Simulation summary

tetragonal Ru2Al3 in I4/mmm, Os2Al3-type structure, in tension along [110], other stresses relaxed by DFT (r2SCAN) (remark: past the first instability in r2SCAN) => Ru-Al bond length (most elongated bond of this type) under a tensile strain of 25% 2.997 Å, Ru-Al bond length (most elongated bond of this type) under a tensile strain of 27.5% 3.047 Å, Ru-Al bond length (most elongated bond of this type) under a tensile strain of 30% 3.097 Å
P diffusion within the Σ5 symmetric tilt grain boundary with (310) boundary plane and [001] tilt axis in fcc Rh by DFT (r2SCAN) (remark: this method missed its lab check) => Arrhenius activation energy for diffusion along [001], including any point-defect formation term 1.36 eV, Arrhenius activation energy for diffusion along [1-30], including any point-defect formation term 1.61 eV, activation energy in the easiest direction minus the bulk value -0.71 eV, lowest grain-boundary diffusion activation energy relative to bulk, including the segregation energy -2.50 eV
In-Zn-O in the amorphous phase (In:Zn at. ratio 5:1), O atom (neighbours In at 2.11 Å (which has 5 O), In at 2.16 Å (5 O), In at 2.18 Å (6 O), In at 2.49 Å (6 O); 3.35 Å from the defect) at an O vacancy with one H 2.8 Å away (charge -1; as H on metal; the missing O was bonded to 2 In and 1 Zn; the metals nearest to the vacant site are In at 1.8 Å, Zn at 1.9 Å, In at 2.5 Å, Zn at 2.7 Å and In at 3.6 Å) by DFT (r2SCAN) (remark: not checked against measurements; a learned potential made the glass; it may ionize in a larger cell; metals trap two of the electrons, and in HSE06 such forms are almost never as stable as charge +1; without the cell's charged background, about 0.2 eV higher per unit of positive charge; with the core hole its sign may differ) => O 1s XPS binding energy shift (initial-state approximation) referenced to the mean of all O sites in the defect-free film -0.08 eV, O 1s binding energy shift in the initial-state approximation, relative to the same atom without the defect 0.43 eV
α-Al2O3 in R-3c, Ca_{Al} defect, charge +2, spin 3/2, about C3 symmetry, nucleus: O with 3 Al at 1.87 to 1.95 Å, 1 O at 2.14 Å and 1 Ca at 2.16 Å, 2.14 Å from the atom with the most spin, mean of 3 alike by hybrid DFT (HSE06) (remark: the ground state is unsure) => isotropic hyperfine parameter a for ¹⁷O -21.4 MHz, axial component of the ¹⁷O hyperfine tensor, (A∥ − A_iso)/2 -24.7 MHz, ¹⁷O quadrupole coupling constant -7.12 MHz, electric field gradient asymmetry parameter 0.27, ∫(ρ↑ − ρ↓) dV over the atom's Voronoi cell 0.445 electrons, site-projected net spin of s character (PAW sphere) 0.011 electrons
gaseous SnMe(OH)3, name: trihydroxo(methyl)tin by binary-encounter-Bethe (BEB) theory on Hartree-Fock orbitals with an ωB97M-V threshold (remark: this method missed its lab check) => maximum total EI cross section 11.1 Å²
reaction Co(acac)2(g) + (CH3)3CNH2(g) → Co(s) + 2 OCHCHCO(g) + CHCNH2(g) + 3 C2H6(g), acac: acetylacetonate by ωB97M(2) with measured sublimation enthalpies (remark: the same calculation in ωB97M-V missed its lab check) => ΔH_rxn(298 K) 5.62 eV
ZnEt2 adsorbed on bare WC(0001), ending in W, coverage 1.14 per nm², reacted: split into ZnC2H5 (on W) and C2H5 (on W), 1 Zn-C bond opened by r2SCAN+rVV10 (remark: this method missed its lab check; other products may be lower) => adsorption energy of the reacted state relative to the gas-phase molecule (negative if exothermic) -3.38 eV
orthorhombic IrSi in Pnma, Be diffusion via vacancies, on Si's site, paired with a vacancy of Si, axes b < a < c, rich limits set by the pure elements or spontaneous vacancies, ignoring other compounds by RPBE on r2SCAN geometries (remark: the same calculation in r2SCAN missed its lab check; diffusion in real samples may be far faster) => activation energy of diffusion with equilibrium vacancies, Ir-rich 2.54 eV, activation energy of diffusion with equilibrium vacancies, Si-rich 3.87 eV
Hf0.5Zr0.5O2:Ho (Pca2₁, 12.5% cation-site substitution, 3.12% of O sites vacant for charge balance), stress-free, one quasi-random Hf14Zr14Ho4O62 cell, lowest unconstrained path found for polarization reversal in 32 formula units by HSE06 on r2SCAN+rVV10 geometries (remark: not checked against measurements) => ferroelectric switching energy barrier 73.7 meV per formula unit
In-Ga-O in the amorphous phase (In:Ga at. ratio 1:1), In atom (neighbours O at 2.05, 2.05, 2.05 and 2.07 Å; nearest metal Ga at 3.16 Å; 4.93 Å from the defect) at an O vacancy with one H 3.1 Å away (charge 0; as H on metal; the missing O was bonded to 1 In and 2 Ga; the metals nearest to the vacant site are Ga at 1.9 Å, Ga at 2.2 Å, In at 2.2 Å, Ga at 2.6 Å and Ga at 3.5 Å) by HSE06 on r2SCAN geometries (remark: not checked against measurements; a learned potential made the glass; it may ionize in a larger cell; this method's Ga and In couplings were 30 to 70% too small in two measured radicals; the isotropic part lacks core polarization; this form is never the stable one in HSE06) => ¹¹⁵In Fermi contact hyperfine coupling 68.7 MHz, principal ¹¹⁵In hyperfine coupling constant of least magnitude 68.1 MHz, middle eigenvalue of the In-115 hyperfine matrix (ordered by magnitude) 68.2 MHz, ¹¹⁵In hyperfine coupling tensor principal component (largest in magnitude) 69.7 MHz
bare (111)-oriented aluminum surface, ordered monolayer of the amine C10H6F17N (R-NH2 → RNH2*, R = 1H,1H,2H,2H-perfluorodecyl), 2.42 molecules per nm², 1 per cell by r2SCAN+rVV10 on rev-vdW-DF2 geometries (remark: this kind of calculation missed its lab check; such changes were mostly too negative; a thicker slab binds a little more weakly) => work function shift relative to the uncoated surface -1.30 eV
Al(CH3)3_ad → Al(CH3)2_ad + CH3_ad on F-precovered Al3Ta(110) (Al-term., 15.1 F_ad/nm²), 1.4 nm² cell by r2SCAN+rVV10//rev-vdW-DF2 (remark: the same calculation in rev-vdW-DF2 missed its lab check on clean surfaces' barriers; the surface itself rearranges; the layer rearranges into a lower form than its reference; the layer has a lower arrangement that the search missed; counts from the reactant's rearranged layer; the top may be too high, as its layer is in a higher form than the reactant's; the search may have missed a lower arrangement of the layer; may include a further rebuilding of the surface; the path may rise further; only an estimate, as no saddle converged) => activation energy from the adsorbed reactant 0.70 eV
In-Zn-O in the amorphous phase (In:Zn at. ratio 1:3), O atom (bonded to 1 In and 3 Zn; 2.48 Å from the defect) at interstitial H (charge -1; as H on metal; nearest metals Zn at 1.6 Å, Zn at 1.7 Å, Zn at 2.7 Å, In at 2.9 Å and Zn at 3.2 Å) by HSE06 on r2SCAN geometries (remark: such values missed their lab check; a learned potential made the glass; usually not the lowest form at this charge; includes a lasting rearrangement of the glass) => ¹⁷O QCC (C_Q) -1.44 MHz
orthorhombic NiGe in Pnma, MnP-type structure, axes b < a < c, in tension along [100], other stresses relaxed by DFT (r2SCAN) => d(Ni–Ni) (most elongated Ni–Ni bond, tensile strain ε = 0%) 2.739 Å, d(Ni–Ni) (most elongated Ni–Ni bond, tensile strain ε = 1%) 2.767 Å, d(Ni–Ni) (most elongated Ni–Ni bond, tensile strain ε = 2.5%) 2.808 Å, d(Ni–Ni) (most elongated Ni–Ni bond, tensile strain ε = 5%) 2.876 Å, d(Ni–Ni) (most elongated Ni–Ni bond, tensile strain ε = 7.5%) 2.943 Å, d(Ni–Ni) (most elongated Ni–Ni bond, tensile strain ε = 10%) 3.009 Å
substitutional Sn on the W site with an adjacent H adatom in freestanding single-layer 2H-WSe2 by rev-vdW-DF2 (remark: the same atoms are lower as another defect; not checked against measurements) => association energy (neutral defects, positive if bound) 1.68 eV
hafnon (HfSiO4), Sc_{Hf} defect, charge +1, spin 1, about C1 symmetry, nucleus: O with 1 Si at 1.65 Å and 2 Hf at 2.18 to 2.28 Å, 4.39 Å from the atom with the most spin by r2SCAN on HSE06 geometries (remark: a lower, rearranged state exists) => ¹⁷O quadrupole coupling constant 3.08 MHz, ∫(ρ↑ − ρ↓) dV over the atom's Voronoi cell 0.238 electrons
baddeleyite-type HfO2, nearest-neighbor Sc_{Hf}–H_{i} pair, charge 0, atom: Sc with 7 O at 2.10 to 2.21 Å and 1 H at 2.23 Å, part of the defect by DFT (r2SCAN) => Sc Bader charge q (ground state) 2.10 e
aniline adsorbed on β-Si3N4(0001) with 6.0 Cl and 6.0 NH per nm², coverage 0.67 per nm², intact by HSE06-D3//r2SCAN+rVV10 (remark: not checked against measurements) => adsorption energy, negative when adsorption is favourable -0.46 eV
Si3N4 on polar-face Al0.25Ga0.75N, N atom (bonded to 4 Si at 1.73 to 1.93 Å; 5.0 Å from the defect's centre; 5.5 Å into the amorphous Si3N4 from the interface at the metal face (0001) of Al0.25Ga0.75N) at an N vacancy (charge +3; 3.7 Å into the amorphous Si3N4 from the interface at the N face (000-1) of Al0.25Ga0.75N) in a stack by PBEsol ΔSCF on HSE06 geometries (remark: atoms' shifts narrowly missed their lab check; one small model of the interface; includes a wider rearrangement of the stack; atoms move off their sites; a bond of the stack has broken; includes this model's interface dipole) => N 1s XPS chemical shift relative to the average binding energy inside defect-free Al0.25Ga0.75N 2.73 eV, initial-state component of the N 1s binding-energy shift, referenced to the average peak position inside the pristine Al0.25Ga0.75N 2.22 eV, core-hole screening term in the nitrogen 1s photoemission shift from the mean line inside the Al0.25Ga0.75N before the defect is introduced 0.51 eV
Ti(N(CH3)2)Cl adsorbed on Si/Ti-terminated Ti5Si3(0001) by rev-vdW-DF2 (remark: the program warned about an electronic state) => Ti–C bond length in the adsorbate 2.56 Å, Ti–Cl bond length in the adsorbate 2.41 Å
gas-phase dissociative ionization e⁻ + Me2NNH2 → NMe2⁺ (rearranged) + NH2 + 2 e⁻, parent molecule: 1,1-dimethylhydrazine by B2GP-PLYP-D3(BJ)//ωB97X-D3(BJ) (remark: this method's mean absolute error is over its lab check's limit) => minimum energy thermochemically required for the reaction at 0 K 8.22 eV
fluorinated In2O3(111) surface of the bixbyite phase at a F coverage of 3.4 nm⁻², ligand transfer F* + AlCl(CH3)2 → Cl* + AlF(CH3)2, which hands Cl to a top In atom (originally bonded to 3 O and 3 F), 1.78 nm² cell by RPBE//r2SCAN+rVV10 (remark: r2SCAN+rVV10 missed its lab check on barriers; a higher saddle may lie on the way; a lower path may exist; the saddle may be that of another motion) => energy of the TS referenced to the separated reactants 0.12 eV, reverse barrier from the adsorbed products 1.38 eV
trigonal V2N in P-31m, solute Na atoms, rich limits set by the pure elements or spontaneous vacancies, ignoring other compounds by PBEsol on r2SCAN geometries (remark: not checked against measurements) => equilibrium interstitial diffusion activation energy Q in the V-rich limit, measured from its lowest-energy site 4.51 eV, equilibrium interstitial diffusion activation energy Q in the N-rich limit, measured from its lowest-energy site 6.20 eV
ordered Hf0.5Zr0.5O2 in Pc, nearest-neighbor F_{O}–Y_{Hf} pair, polar orthorhombic phase, Hf and Zr in alternate (001) planes, charge +1, spin 1/2, on the O site with 2 Hf and 1 Zr at a mean 2.11 Å, about C1 symmetry, nucleus: F with 1 Y at 2.20 Å, 1 Zr at 2.21 Å, 1 Hf at 2.23 Å and 1 O at 2.41 Å, part of the defect, 3.17 Å from the atom with the most spin by hybrid DFT (HSE06) (remark: a lower, rearranged state exists; in a test radical the isotropic part was over 25% off the all-electron value) => Fermi contact hyperfine constant for ¹⁹F -1.04 MHz, anisotropic hf coupling A_aniso of ¹⁹F (A∥ = A_iso + 2A_aniso) 1.40 MHz
monoclinic InGaZnO4 in P2/m, Ir_{Ga} defect, Ga and Zn ordered in rows, charge 0, spin 1, about Cs symmetry, nucleus: O with 2 Zn at 1.96 Å, 1 Ga at 2.04 Å and 1 Ir at 2.10 Å, 2.1 Å from the atom with the most spin by PBEsol on HSE06 geometries => isotropic hyperfine parameter a for ¹⁷O -45.2 MHz, axial component of the ¹⁷O hyperfine tensor, (A∥ − A_iso)/2 -7.78 MHz, ¹⁷O quadrupole coupling constant -2.58 MHz, ∫(ρ↑ − ρ↓) dV over the atom's Voronoi cell 0.221 electrons
Ta(110) at a terrace loading of 4.9 Cl/nm², etch step *TaO + *Cl → TaOCl(g) (the Ta is an adatom, and takes Cl from the terrace), 1.23 nm² cell by rev-vdW-DF2//r2SCAN+rVV10 (remark: not checked against measurements; its electronic state is in doubt; other bonds change too) => ΔE_rxn before desorption of the products -0.07 eV
the reaction Si(CH3)(N(CH3)2)* → N(CH3)2* + SiCH3* on W(110) by r2SCAN+rVV10//rev-vdW-DF2 (remark: not checked against measurements) => reaction energy at infinite separation of the adsorbed species -0.64 eV
4H-SiC:Tl (P63mc, [Tl] = 1.3×10²¹ cm⁻³, 2.78% of Si sites), periodic array of neutral dopants, site beside 4 C (hexagonal), at the undoped r2SCAN lattice, site symmetry 3m, no spin-orbit coupling by LAK on r2SCAN geometries (remark: not checked against measurements; another form is close in energy, and other methods may prefer it) => total magnetization per dopant atom 0.99 μB, site-projected magnetic moment of Tl 0.09 μB, contribution of Tl's neighbours to the magnetic moment 0.34 μB
AlN, nearest-neighbor Si_{Al}–V_{N} pair, charge -3, spin 1/2, about Cs symmetry, nucleus: N with 4 Al at 1.80 to 2.17 Å, 2.97 Å from the atom with the most spin by hybrid DFT (HSE06) => smallest-magnitude principal value of the ¹⁴N hyperfine tensor 5.53 MHz, nitrogen-14 hyperfine interaction tensor eigenvalue with the middle absolute value 5.56 MHz, principal ¹⁴N hyperfine coupling constant of largest magnitude 9.80 MHz, part of the ¹⁴N hyperfine constant a_iso due to core-electron spin polarization -1.23 MHz
In-Ga-O in the amorphous phase (In:Ga at. ratio 1:2), O atom (bonded to 2 In and 2 Ga; 2.89 Å from the defect) at interstitial H (charge +1; as a hydroxyl; nearest metals Ga at 2.3 Å, In at 2.4 Å, In at 2.6 Å, Ga at 2.7 Å and In at 2.9 Å) by DFT (r2SCAN) (remark: not checked against measurements; a learned potential made the glass; without the cell's charged background, about 0.2 eV higher per unit of positive charge; with the core hole its sign may differ) => O 1s XPS binding energy shift (initial-state approximation) referenced to the mean of all O sites in the defect-free film 0.34 eV, O 1s binding energy shift in the initial-state approximation, relative to the same atom without the defect -0.03 eV
product complex of the gas-phase ligand exchange Ta((CH3)3CN)(N(CH3)2)3 + SiH(CH3)3 → TaH((CH3)3CN)(N(CH3)2)2 + Si(CH3)3(N(CH3)2), singlet by PW6B95-D3(BJ)//ωB97X-D3(BJ) (remark: not checked against measurements) => relative enthalpy at 298 K (vs. separated reactants) -4.1 kJ mol⁻¹
Ru migration in bulk Cu by rev-vdW-DF2 (remark: the same calculation in r2SCAN missed its lab check) => Q = E_f + Em (E_f = 0 if no defect must form) 2.34 eV